Calculated properties

amorphous InGaZnO4 of low density (5.53 g/cm³), O atom (bonded to 2 In and 1 Zn; 2.98 Å from the defect) at interstitial H (charge -1; as H on metal; nearest metals In at 1.9 Å, In at 2.3 Å, Ga at 3.2 Å, In at 3.2 Å and In at 3.3 Å) by r²SCAN (remark: not checked against measurements; a learned potential made the glass; usually not the lowest form at this charge; without the cell's charged background, about 0.2 eV higher per unit of positive charge; with the core hole its sign may differ) → initial-state contribution to the O 1s binding energy shift from the average over O atoms in the defect-free film -0.91 eV, defect-induced initial-state shift in the O 1s binding energy of the same atom -0.33 eV
amorphous multicomponent oxide with In, Ga and Zn cations in a mole ratio of 3:1:1, O atom (bonded to 2 In and 2 Zn; 2.69 Å from the defect) at an O vacancy holding one H (charge +1; as H on metal; the missing O was bonded to 2 In and 1 Zn; nearest metals In at 1.8 Å, Zn at 1.9 Å, In at 2.1 Å, In at 3.3 Å and Zn at 3.4 Å) by r²SCAN (remark: not checked against measurements; a learned potential made the glass; includes a lasting rearrangement of the glass; without the cell's charged background, about 0.2 eV higher per unit of positive charge; with the core hole its sign may differ) → initial-state contribution to the O 1s binding energy shift from the average over O atoms in the defect-free film 0.49 eV, defect-induced initial-state shift in the O 1s binding energy of the same atom -0.04 eV
amorphous multicomponent oxide with In, Ga and Zn cations in a mole ratio of 1:3:2, O atom (bonded to 1 Ga and 3 Zn; to 1 Ga and 2 Zn without the defect; 2.72 Å from the defect) at interstitial H (charge -1; as H on metal; nearest metals Ga at 1.6 Å, Zn at 2.0 Å, Ga at 2.6 Å, Ga at 2.9 Å and Ga at 3.0 Å) by r²SCAN (remark: not checked against measurements; a learned potential made the glass; usually not the lowest form at this charge; without the cell's charged background, about 0.2 eV higher per unit of positive charge; with the core hole its sign may differ) → initial-state contribution to the O 1s binding energy shift from the average over O atoms in the defect-free film -0.62 eV, defect-induced initial-state shift in the O 1s binding energy of the same atom -0.34 eV
amorphous form of In2O3, O atom (bonded to 3 In; 3.36 Å from the defect) at an O vacancy (charge 0; the missing O was bonded to 4 In; nearest metals In at 1.8 Å, In at 2.0 Å, In at 2.6 Å, In at 3.0 Å and In at 3.7 Å) by r²SCAN (remark: not checked against measurements; a learned potential made the glass; it may ionize in a larger cell; with the core hole its sign may differ) → initial-state contribution to the O 1s binding energy shift from the average over O atoms in the defect-free film -0.37 eV, defect-induced initial-state shift in the O 1s binding energy of the same atom 0.12 eV
amorphous multicomponent oxide with In, Ga and Zn cations in a mole ratio of 2:1:1, O atom (bonded to 3 In and 1 Ga; 3.65 Å from the defect) at an O vacancy holding two H (charge 0; as two H on metals; the missing O was bonded to 3 In and 1 Zn; nearest metals In at 2.0 Å, In at 2.2 Å, In at 2.3 Å, Zn at 3.1 Å and Ga at 3.6 Å) by r²SCAN (remark: not checked against measurements; a learned potential made the glass; with the core hole its sign may differ) → initial-state contribution to the O 1s binding energy shift from the average over O atoms in the defect-free film -0.13 eV, defect-induced initial-state shift in the O 1s binding energy of the same atom 0.09 eV
amorphous ternary oxide containing indium and zinc in a mole ratio of 2 to 1, O atom (of a hydroxyl; neighbours Zn at 2.00 Å (which has 4 O), In at 2.18 Å (6 O), In at 2.26 Å (6 O); H at 1.011 Å; 1.01 Å from the defect) at interstitial H (charge +1; as a hydroxyl; nearest metals Zn at 2.3 Å, In at 2.6 Å, In at 2.7 Å, In at 2.8 Å and In at 2.8 Å) by r²SCAN (remark: not checked against measurements; a learned potential made the glass; without the cell's charged background, about 0.2 eV higher per unit of positive charge; with the core hole its sign may differ) → initial-state contribution to the O 1s binding energy shift from the average over O atoms in the defect-free film 0.60 eV, defect-induced initial-state shift in the O 1s binding energy of the same atom 0.82 eV
amorphous In-Ga-Zn oxide (In:Ga:Zn = 3:1:2), O atom (bonded to 4 In; 3.04 Å from the defect) at an O vacancy (charge 0; the missing O was bonded to 3 In and 1 Zn; nearest metals Zn at 1.6 Å, In at 1.9 Å, In at 2.5 Å, In at 2.9 Å and In at 3.1 Å) by r²SCAN (remark: not checked against measurements; a learned potential made the glass; it may ionize in a larger cell; with the core hole its sign may differ) → initial-state contribution to the O 1s binding energy shift from the average over O atoms in the defect-free film -0.27 eV, defect-induced initial-state shift in the O 1s binding energy of the same atom 0.11 eV